Simulation summary

Cu<sub>10</sub>Mn<sub>2</sub>Sb<sub>4</sub>S<sub>13</sub> (No. 121) by r²SCAN -> average electron effective mass 0.91 m_e
Ba<sub>4</sub>P<sub>2</sub>Se (No. 141) by r2SCAN+rVV10 -> average electron effective mass 0.43 m_e
C5H6AgClN4O6 (P-1) by r2SCAN+rVV10 -> average electron effective mass 14.00 m_e
Eu<sub>3</sub>P<sub>6</sub>O<sub>6</sub>N<sub>8</sub> (No. 147) by r²SCAN -> average electron effective mass 0.91 m_e